DFT results

trigonal MoSn3Se8 in No. 156 / rev-vdW-DF2 (remark: doubtful) / density of states within about 0.4 eV of the Fermi level 0.346 states/eV per atom
rhombohedral Sn5Se6 in No. 166, on the lattice of Sn5Te6 / SCAN+rVV10 / density of states within about 0.4 eV of the Fermi level 0.469 states/eV per atom
In8Pb2AsP3 in Pm / r²SCAN / density of states within about 0.4 eV of the Fermi level 0.288 states/eV per atom / shear modulus (Hill average) 29.03 GPa / Young's modulus (Hill average) 73.12 GPa / Poisson's ratio (Hill average) 0.260 / longitudinal speed of sound in a polycrystal 3.553 km/s / transverse speed of sound in a polycrystal 2.025 km/s
orthorhombic Pd2Sn in No. 36 / r²SCAN / density of states within about 0.4 eV of the Fermi level 0.393 states/eV per atom / shear modulus (Hill average) 35.26 GPa / Young's modulus (Hill average) 97.50 GPa / Poisson's ratio (Hill average) 0.383 / longitudinal speed of sound in a polycrystal 4.168 km/s / transverse speed of sound in a polycrystal 1.818 km/s
cubic CmPd3 in No. 221, +1.5% uniaxial strain along [110] / r²SCAN / density of states within about 0.4 eV of the Fermi level 0.419 states/eV per atom / largest spin moment on one atom 6.762 μB / energy relative to the unstrained cell 1.790 meV/atom / uniaxial stress, positive in tension 2.084 GPa
monoclinic V3SnO8 in No. 3 / DFT-LDA / density of states within about 0.4 eV of the Fermi level 0.509 states/eV per atom / spin polarisation near the Fermi level 69.20 % / largest spin moment on one atom 0.902 μB
hcp cobalt metal, spins parallel / GGA-PBEsol (remark: doubtful) / density of states within about 0.4 eV of the Fermi level 1.040 states/eV per atom / spin polarisation near the Fermi level -39.71 %
tetragonal CaSn2Cd3O6 in No. 99, on the lattice of CaSn2Zn3O6 / MN15-L / density of states within about 0.4 eV of the Fermi level 0.248 states/eV per atom
cubic Mn4Co8ZnIn3 in No. 221, -0.5% biaxial strain in the (110) plane / GGA-PBEsol / density of states within about 0.4 eV of the Fermi level 1.001 states/eV per atom / spin polarisation near the Fermi level 26.19 % / largest spin moment on one atom 3.160 μB / energy relative to the unstrained cell 0.661 meV/atom / mean in-plane stress, positive in tension -1.835 GPa
Sc7Ge2Te2 in Imm2 / DFT-LDA / density of states within about 0.4 eV of the Fermi level 1.069 states/eV per atom
tetragonal CoPt12Ni3 in No. 123, on the lattice of CoPt12Pd3 / GGA-PBEsol / density of states within about 0.4 eV of the Fermi level 1.489 states/eV per atom / spin polarisation near the Fermi level -31.57 % / largest spin moment on one atom 2.024 μB
HfRhP in Pnma, +3% biaxial strain in the (001) plane, other dimensions held / TM (remark: doubtful) / density of states within about 0.4 eV of the Fermi level 0.249 states/eV per atom
tetragonal Pd9Ni2Au in No. 123 / mBEEF / density of states within about 0.4 eV of the Fermi level 1.058 states/eV per atom / spin polarisation near the Fermi level -43.96 % / largest spin moment on one atom 1.098 μB
monoclinic Co2AgCu in No. 8 / HSEsol (remark: doubtful: the cells may be in different spin or electronic states, so their differences needn't come from the stated change) / density of states within about 0.4 eV of the Fermi level 0.254 states/eV per atom / spin polarisation near the Fermi level -10.58 % / largest spin moment on one atom 2.228 μB
C10H8Cl2AgI2N2 in P-1, -3.6% biaxial strain in the (001) plane, other dimensions held / v2-sregTM / density of states within about 0.4 eV of the Fermi level 0.109 states/eV per atom
rhombohedral Cr6AgSe8 in No. 148, on the lattice of Mo6AgSe8 / HSE / density of states within about 0.4 eV of the Fermi level 0.270 states/eV per atom
Ca2Co2Cu in Immm, spins 120° spiral / GGA-PBEsol / density of states within about 0.4 eV of the Fermi level 1.023 states/eV per atom / largest spin moment on one atom 0.954 μB / energy relative to the parallel start -7.597 meV per Co atom
cubic vanadium(IV) oxide in No. 205 / GGA-PBEsol / density of states within about 0.4 eV of the Fermi level 0.654 states/eV per atom / spin polarisation near the Fermi level 96.50 % / largest spin moment on one atom 0.891 μB
orthorhombic Cr2NbVO8 in No. 47 / DFT-LDA / density of states within about 0.4 eV of the Fermi level 0.376 states/eV per atom / spin polarisation near the Fermi level 78.64 % / largest spin moment on one atom 2.273 μB
Sn4Cd2S3Te3 in P3m1, on the lattice of Sn4Ge2S3Te3 / r²SCAN / density of states within about 0.4 eV of the Fermi level 0.116 states/eV per atom
orthorhombic Mn3NP in No. 63, spins alternating (100) planes / OFR2 / density of states within about 0.4 eV of the Fermi level 0.505 states/eV per atom / largest spin moment on one atom 3.231 μB
Cu4ZnCdAl2Te8 in Amm2, +1% biaxial strain in the (001) plane, other dimensions held / GGA-PBEsol / density of states within about 0.4 eV of the Fermi level 0.468 states/eV per atom / energy relative to the unstrained cell 1.896 meV/atom / mean in-plane stress, positive in tension 1.098 GPa
Np2Se5 in P42/nmc / HSE / density of states within about 0.4 eV of the Fermi level 0.356 states/eV per atom / spin polarisation near the Fermi level 67.49 %
CoAl2SO8 in Cmmm, +0.8% biaxial strain in the (001) plane / GGA-PBEsol / density of states within about 0.4 eV of the Fermi level 0.251 states/eV per atom / spin polarisation near the Fermi level -59.09 % / largest spin moment on one atom 0.666 μB / energy relative to the unstrained cell 1.249 meV/atom / mean in-plane stress, positive in tension 3.182 GPa